DFT (PBEsol) run on WPd3Cu2 [P4/mmm, tetragonal], (001) biaxial strain, ε = -1% finished: near-Fermi-level density of states (DOS, window half-width ≈ 0.2 eV) = 0.590 states/eV per atom, E_strain = 1.842 meV per atom, mean in-plane normal stress in the tension-positive convention = -2.268 GPa
r2SCAN0 run on Sn2WMoS8 [P3m1], -1% uniaxial strain along [1-100] (remark: doubtful: the step to a band edge, which was taken from another method's bands, may not hold here) finished: calculated Eg (direct) = 2.271 eV
PET-OMat-S (machine-learned potential) run on MgCdS2 [P4/mmm, tetragonal], P = 12 GPa finished: V/N = 17.2 A^3/atom
DFT (PBEsol) run on Mg2NiGaO6 [R3, rhombohedral] finished: near-Fermi-level density of states (DOS, window half-width ≈ 0.2 eV) = 0.587 states/eV per atom, near-EF spin polarization = -68.06 %, highest spin magnetic moment among all atomic sites = 0.233 Bohr magnetons
DFT (PBEsol) run on TiMn2Fe5 [I4/mmm, tetragonal], (001) biaxial strain, ε = +1.5% (remark: doubtful: it relaxed to a cell whose proportions differ from the given one's by over 8%) finished: net magnetization = 0.58 μB/atom
hybrid DFT (HSE06) run on GaHfZr2N4 [P2/m, monoclinic] (remark: without LO-TO splitting) finished: highest optical phonon frequency at Γ = 598 cm-1
OFR2 run on Ca2MnO3 [Immm], +3.6% uniaxial strain along [010], other dimensions held finished: net magnetization = 0.00 μB/atom
r2SCAN+rVV10 run on IrPt4Al5 [P4/mmm, tetragonal] finished: near-Fermi-level density of states (DOS, window half-width ≈ 0.2 eV) = 0.353 states/eV per atom